Simulation summary

a-InGaZnO₄ obtained at a quenching rate of 3 K ps⁻¹, sample 1, generated by quenching, no defect introduced by r2SCAN ΔSCF (remark: such values missed their lab check; a learned potential made the glass) => offset of the average oxygen 1s minus indium 3d binding-energy difference from the crystalline In₂O₃ value 0.16 eV, average O 1s − Ga 2p core-level binding energy difference minus that of crystalline β-Ga₂O₃ -0.28 eV, offset of the average oxygen 1s minus zinc 2p binding-energy difference from the crystalline ZnO value -0.34 eV